Computed values

Task: estimate the ωB97X-D3(BJ) result for the transition state of the gas-phase ligand exchange NiH(tmeda)Cl + BH3 → NiH2(tmeda) + BH2Cl (triplet path, step 1 of 2; tmeda: tetramethylethylenediamine).
Answer: Ni-Cl internuclear distance for the bond broken in going from reactants to products 2.25 angstrom, Ni-Cl MBO (bond broken on reaction) 0.74, B-H internuclear distance for the bond broken in going from reactants to products 1.19 angstrom, B-H MBO (bond broken on reaction) 0.96, Ni-H internuclear distance for the bond formed in going from reactants to products 2.56 angstrom and Mayer bond index of the Ni-H bond that the reaction creates 0.00

Task: estimate the ωB97X-D3(BJ) result for the product-side complex in the gas-phase protolytic ligand exchange NiCl2 + HBr → NiBrCl + HCl (triplet spin state).
Answer: Ni-Cl internuclear distance for the bond broken in going from reactants to products 2.43 angstrom, Ni-Cl MBO (bond broken on reaction) 0.39, H-Br internuclear distance for the bond broken in going from reactants to products 2.85 angstrom, H-Br MBO (bond broken on reaction) 0.03, Ni-Br internuclear distance for the bond formed in going from reactants to products 2.26 angstrom and Mayer bond index of the Ni-Br bond that the reaction creates 1.00

Q: What does ωB97X-D3(BJ) give for Ni(NH2)Cl + NH3 → Ni(NH2)2 + HCl (gas-phase protonolysis)?
A: The Ni–Cl interatomic distance for the bond that reacts in the first reactant is 2.11 angstrom, the Mayer bond order of the reacting Ni-Cl bond in the first reactant is 0.98, the Hirshfeld atomic charge on nickel in reactant 1 is 0.42 e, the length of the reacting H–N bond in the second reactant is 1.01 angstrom and the Mayer's bond order for the reacting hydrogen-nitrogen bond in the second-listed reactant is 1.00.